Computed values

Within DFT (PBEsol), a (110) slab of tetragonal Ag4NiSc5 (space group No. 123) (6.9-Å-thick slab) is found to have a work function of 3.51 eV.
Within DFT (r2SCAN), a (110) slab of monoclinic In4Ni3 (space group No. 12) (3.9-Å-thick slab) is found to have a work function of 3.84 eV.
A (101) slab of tetragonal Ir3Ru2Zn (space group No. 123) (13.1-Å-thick slab) was studied in hybrid DFT (HSE06), where its work function equals 4.59 eV.
A (0001) slab of trigonal Ag7Pd2 (space group No. 162) (13.9-Å-thick slab) was studied in r2SCAN+SOC, where its work function equals 4.36 eV.
A (110) slab of tetragonal GaRu4Ti5 (space group No. 123) (4.3-Å-thick slab) was studied in hybrid DFT (HSE06), where its work function equals 4.44 eV.
A two-dimensional (2D) nanosheet of monoclinic S6SnTaV (space group No. 8) (1-layer slab) was studied in r2SCAN+D3(BJ) (remark: doubtful), where its work function equals 6.03 eV.
A (001) slab of triclinic Al2Au8Zn (space group No. 2) (19.8-Å-thick slab) was studied in SOGGA (remark: doubtful: the cells may differ in a second way, such as a distortion that only some of them made, so their differences needn't come from the stated change), where its work function equals 4.90 eV.
Within DFT (PBEsol), a (100)-cut slab of BaGe2Mg2 (≈9 Å thick, Mg → Cd substitution at the outermost Mg sites) is found to have a work function of 3.41 eV.
A (110) slab of monoclinic Au2Pd8Te (space group No. 12) (11.6-Å-thick slab) was studied in DFT (r2SCAN), where its work function equals 4.85 eV.
A (10-11) film of Fr2BiF6 (about 8 Å thick (on the ordered crystal's own axes), with Br for the outermost F) was studied in hybrid DFT (HSE06) (remark: doubtful), where its work function equals 6.62 eV.
Within HISS, a (11-20)-cut slab of AlAuTi (≈11 Å thick, Al → Ga substitution at the outermost Al sites) (remark: doubtful) is found to have a work function of 4.52 eV.
A (11-20)-cut slab of AuBa2Cu (≈9 Å thick, Au → Li substitution at the outermost Au sites) was studied in DFT (r2SCAN), where its work function equals 2.54 eV.
A (11-20) slab of trigonal CoFeNi2 (space group No. 164) (3.7-Å-thick slab) was studied in DFT (r2SCAN), where its work function equals 4.11 eV.
Within hybrid DFT (HSE06), the (10-10) surface of CoAl3 (space group P-3m1) (14.6 Å film) is found to have a work function of 4.04 eV.
Within r2SCAN+SOC, a (001) slab of monoclinic Ag4Au3Mg2 (space group No. 12) (8.1-Å-thick slab) is found to have a work function of 4.68 eV.
A (10-10) slab of hexagonal Mg2Ni3P (space group No. 194) (8.5-Å-thick slab) was studied in DFT (r2SCAN), where its work function equals 4.07 eV.
A two-dimensional (2D) nanosheet of monoclinic S2SnTe2W (space group No. 8) (2-layer stack) was studied in optB88-vdW (remark: doubtful), where its work function equals 5.56 eV.
Within DFT-LDA, a (101) slab of tetragonal Ba3Mg2 (space group No. 123) (12.6-Å-thick slab) is found to have a work function of 1.40 eV.
Within hybrid DFT (HSE06), a (110)-cut slab of C5Ti6 (≈9 Å thick, Ti → Hf substitution at the outermost Ti sites) is found to have a work function of 2.42 eV.
The (10-10) surface of Zr3RhPd2Al3 (space group P-62m) (12.4 Å film) was studied in BEEF-vdW, where its work function equals 3.91 eV.
Within DFT (PBEsol), a (11-20) slab of rhombohedral BaCu2In (space group No. 166) (4.5-Å-thick slab) is found to have a work function of 3.20 eV.
Within hybrid DFT (HSE06), the (100) surface of BaMg2AgGa (space group I4mm) (7.0 Å film) is found to have a work function of 3.07 eV.
A (010) slab of monoclinic ordered Zr0.5Ti0.5N (space group No. 12) (6.2-Å-thick slab) was studied in DFT (r2SCAN), where its work function equals 3.07 eV.
A (10-10) slab of trigonal BaS3Y2 (space group No. 164) (6.9-Å-thick slab) was studied in DFT (r2SCAN), where its work function equals 3.65 eV.